Simulation summary

crystal; symmetry; case; theory; remark; result
HfO2 (polar orthorhombic Pca2₁) doped with Gd on 6.25% of the cation sublattice and charge-balanced by vacancies on 1.56% of O sites; -; film orientation (001), biaxial strain 0%, alloy model: one Hf30Gd2O63 SQS, domain state: single, tensor axes: 1 = long axis, 3 = P direction from the fluorite reference; r2SCAN+rVV10; not checked against measurements; "e33 piezoelectric coefficient -1.42 C m⁻²; e31 piezoelectric coefficient -1.41 C m⁻²; e32 piezoelectric coefficient -1.44 C m⁻²; e15 piezoelectric coefficient -0.21 C m⁻²; e24 piezoelectric coefficient 0.60 C m⁻²"
free pair of neutral calcium and bismuth atoms; -; lowest electronic state found, relative to the separated-atom limit; scalar-relativistic CCSD(T); not checked against measurements; "interatomic potential at 0.9 Å 307.0 eV; interatomic potential at 1 Å 205.0 eV"
a-InGaZnO4 at a low density of 5.53 g/cm³; -; "In atom (bonded to 6 O; 3.85 Å from the defect) at an O vacancy holding one H (charge -1; as H on metal; the missing O was bonded to 1 In and 2 Ga; nearest metals Ga at 1.6 Å, In at 2.3 Å, Ga at 2.6 Å, Zn at 3.5 Å and Ga at 3.5 Å)"; LAK on r2SCAN geometries; "such values missed their lab check, which had only other elements; a learned potential made the glass; metals trap two of the electrons, and in HSE06 such forms are almost never as stable as charge +1; includes a lasting rearrangement of the glass"; quadrupole coupling constant C_Q of ¹¹⁵In -82 MHz
cubic BP; F-43m; full screw dislocation, Burgers vector 1/2⟨110⟩, line along ⟨110⟩, core structure: shuffle set, in the middle of a six-membered ring, dipole array with cores 16 Å apart; HSE06 on r2SCAN geometries; "the same calculation in r2SCAN missed its lab check; the lowest core is split in two, so its energy depends on the cell"; dislocation core energy difference from the r2SCAN lowest-energy core reconstruction 0.389 eV/Å
the Σ51 (551)[1-10] symmetric tilt grain boundary in fcc Rh; -; -; PBEsol + Landauer transport; the same calculation in r2SCAN missed its lab check; "specific resistance 0.418 fΩ m²; R̄ 48.9 %; areal Landauer conductance 1.169 ×10¹⁵ S/m²"
substrate-free ZrO2 film 6 cation layers thick, cut parallel to the (010) plane of the monoclinic P21/c crystal; -; each surface carrying 3 added H2O per 27 Å²; HSE06 on r2SCAN+rVV10 geometries; "this method missed its lab check; some molecules are loosely bound and turn easily; sensitive to the arrangement of H; the k-mesh can miss a band edge"; E_vac − E_VBM(bulk) averaged over both surfaces 6.53 eV
bare (100) face of TiN; -; "reaction [C5H7O2]* + MoOF4 → F* + [C5H7O2]MoOF3* at a full inhibitor layer of acetylacetone (enol) (bound by Hacac → C5H7O2* + ½ H2; 3.4 per nm²), 1.78 nm² of surface per supercell"; optB88-vdW//r2SCAN+rVV10; "not checked against measurements; its electronic state is in doubt; the adsorbed precursor is ionized, so this holds only at about one per cell"; E_a from the adsorbed state 1.67 eV
gaseous OsO3⁺; -; doublet, cation of: osmium trioxide; ωB97X-D3(BJ); -; "harmonic vibrational frequency of mode 1 of 6 (ascending order) 233 cm^-1; harmonic vibrational frequency of mode 2 of 6 (ascending order) 341 cm^-1; harmonic vibrational frequency of mode 3 of 6 (ascending order) 344 cm^-1; harmonic vibrational frequency of mode 4 of 6 (ascending order) 1067 cm^-1; harmonic vibrational frequency of mode 5 of 6 (ascending order) 1068 cm^-1; harmonic vibrational frequency of mode 6 of 6 (ascending order) 1119 cm^-1"
stack of two antiparallel SnS2 monolayers slipping from the AbC AcB to the AbC BaC stacking sequence; -; atomic planes listed from the bottom, A/B/C for anions and a/b/c for cations; r2SCAN+rVV10; not checked against measurements; "change in the electrostatic potential step (top vacuum minus bottom vacuum) -14.4 mV; switchable P_2D (half the absolute change in vertical dipole per area) 0.064 pC/m; interlayer binding energy E_b 15.41 meV/Å^2; potential energy barrier for sliding one layer over the other 16.40 meV per unit cell; sliding energy barrier per unit area 1.418 meV/Å^2; maximum shear stress along the interlayer sliding path 339 MPa"
YAG (Y3Al5O12); -; phosphorus replacing oxygen (P_O), optimal growth conditions for doping, P at -0.05 eV and O at -4.25 eV on a chemical-potential scale where the pure elements are 0; r2SCAN with HSE06 band edges; not checked against measurements; "E_f(q = +2, E_F = E_VBM) -1.27 eV; E_f(q = +1, E_F = E_VBM) 1.34 eV; E_f(q = 0, E_F = E_VBM) 4.97 eV; E_f(q = -1, E_F = E_VBM) 8.86 eV; energy of defect formation with the Fermi level at the gap centre 4.46 eV"
AlH(CH3)Cl adsorbed on Al-terminated θ-CuAl2(001); -; -; optB88-vdW//rev-vdW-DF2; the same calculation in rev-vdW-DF2 missed its lab check; "binding energy to the surface (negative if bound) -1.78 eV; E_form using solid Al and CH4, HCl and H2 gases as references -2.02 eV"
a-SiOₓ with x = 1.5 and one extra Ru atom; -; charge q = 0, average of all cells; r²SCAN; the glass is a bond-switching model; "total spin moment at the initial state (IS) of the hop 0 Bohr magnetons; minimum Ru–neighbour separation at the beginning of the migration path 2.13 angstrom; E_strain of the glass (initial state of migration) 3.99 eV"
titanium-doped ZrO2 in the polar Pca2_1 phase, Ti on 6.25% of cation sites; -; film orientation (001), biaxial strain +2%, one Zr30Ti2O64 SQS, switching path: uniform, via Pbcm, oxygen through the cation planes; r²SCAN; not checked against measurements; "transition-state energy for polarization switching, relative to the initial polar state 164.3 meV per formula unit; energy offset of the reversed-polarization state from the starting state, without dopant migration 0.2 meV per formula unit; half of the polarisation reversal 2P_s along the c-axis 78.0 μC/cm2"
Si0.5Ge0.5(100)-(2×1), with one Cl on each dimer atom; -; "etch step (*Ge)GeCl3 + Cl(g) → *Ge• + GeCl4(g) (Cl• breaking the last Ge-Ge back bond; once the site has reacted with 2 Cl2), at a site where one Ge atom starts bonded to Cl at 2.17, Cl at 2.17, Cl at 2.18, Ge at 2.57 Å, 1.22 nm² cell"; HSE06-D3(BJ)//r2SCAN+rVV10; "this method missed its lab check on barriers; a lower path may exist; includes the strain of a crowded layer; one random arrangement of the alloy; semilocal DFT tends to lower or remove radicals' barriers"; "intrinsic activation energy (relative to the adsorbed reactant) 0.47 eV; activation energy of the reverse reaction, measured from the adsorbed products 3.72 eV; maximum energy climb along the path through desorption, from any state to a later one 0.47 eV"
orthorhombic IrSi; Pnma; freestanding (001) thin film (t = 0.63 nm), 8-atomic-layer slab, Si-terminated on both sides, unrelaxed spacing of 0.89 Å to the subsurface Ir layer; r²SCAN; -; "relaxed interlayer distance between layers 1 and 2 from the top 0.874 angstrom; relaxed interlayer distance between layers 2 and 3 from the top 0.301 angstrom; relaxed interlayer distance between layers 3 and 4 from the top 1.083 angstrom"
baddeleyite-type HfO2; -; tantalum replacing hafnium (Ta_Hf), charge -1, spin 1, about C1 symmetry, nucleus: O with 3 Hf at 2.13 to 2.23 Å and 1 Ta at 2.21 Å, 2.21 Å from the atom with the most spin; PBEsol on HSE06 geometries; -; "Fermi contact hyperfine coupling a_iso of ¹⁷O 2.22 MHz; anisotropic ¹⁷O hyperfine coupling constant b (A∥ = a + 2b) -2.11 MHz; quadrupolar coupling constant χ of oxygen-17 -1.07 MHz; spin-up minus spin-down electron count in the atom's Voronoi cell 0.078 electrons"
wurtzite GaN with Li on 12.5% of the cation sites and Zr on 25% of the cation sites; -; stress-free, one quasi-random Ga30Zr12Li6N48 cell; GGA-PBEsol; not checked against measurements; electromechanical coupling coefficient k_t² 22.2 %
native cobalt oxide, modelled as wurtzite CoO(0001) with 5.7 bridging OH/nm²; -; "reaction O-H* + Ru(EtCp)2 → O-Ru(EtCp)* + EtCpH (Ru(EtCp)2 = bis(ethylcyclopentadienyl)ruthenium) at a full inhibitor layer of acetylacetone (enol) (bound by Hacac + OH* → C5H7O2* + H2O; 2.8 per nm²), less one molecule per cell,, surface cell area 1.40 nm², p = 10 Pa"; transition-state theory on r2SCAN+rVV10; "not checked against measurements; an unconfirmed saddle; other bonds change too; with estimated vibrations"; "log₁₀ of the net reaction rate per surface site (s⁻¹) at 150 °C, side reactions ignored -26.1; log₁₀ of the net reaction rate per surface site (s⁻¹) at 250 °C, side reactions ignored -21.3; log₁₀ of the net reaction rate per surface site (s⁻¹) at 350 °C, side reactions ignored -18.0"
gaseous Si(SiH3)Cl3⁻; -; doublet, anion of: trichloro(silyl)silane; ωB97X-D3(BJ); -; "distance between the Si atoms 2.328 angstrom; center-to-ligand d_min(Si–Cl) 2.119 angstrom; max. central atom-ligand distance d(Si-Cl) 2.274 angstrom; smallest Cl-Si-Cl angle (at the central atom) 98 degrees; largest Cl-Si-Cl angle (at the central atom) 160 degrees; smallest Cl-Si-Si angle (at the central atom) 94 degrees"
amorphous In-Ga-Zn oxide (In:Ga:Zn = 1:3:6); -; "Ga atom (bonded to 4 O; 3.96 Å from the defect) at an O vacancy holding one H (charge -1; as H on metal; the missing O was bonded to 1 In, 1 Ga and 1 Zn; nearest metals Ga at 2.1 Å, Zn at 2.3 Å, Zn at 3.1 Å, In at 3.4 Å and Zn at 3.5 Å)"; LAK on r2SCAN geometries; "such values missed their lab check; a learned potential made the glass; it may ionize in a larger cell; metals trap two of the electrons, and in HSE06 such forms are almost never as stable as charge +1"; ⁷¹Ga NMR quadrupolar coupling parameter C_Q -18.4 MHz
Σ5 (430)/(100)[001] asymmetric tilt grain boundary in diamond-cubic Si; -; -; r²SCAN; -; shortest Si–Si interatomic distance 2.31 angstrom
AlN; P63mc; wurtzite structure, in shear on (11-22) along [11-2-3], other stresses relaxed; r²SCAN; not checked against measurements; γ_eng at τ_peak 14 %
the gas-phase reaction tmeda → CH3N(CH3)CH2CH2 + N(CH3)2; -; tmeda: tetramethylethylenediamine; r2SCAN+rVV10//PBE0-D3(BJ); not checked against measurements; molar reaction enthalpy at 298 K 285.0 kJ/mol
gas-phase dissociative electron attachment e⁻ + tBu → CMe2 + CH3⁻; -; parent molecule: tert-butyl radical; PBE0-D3(BJ)//ωB97X-D3(BJ); "not checked against measurements; a ground state's spin is unsure"; thermochemical reaction threshold ΔE(0 K) 4.29 eV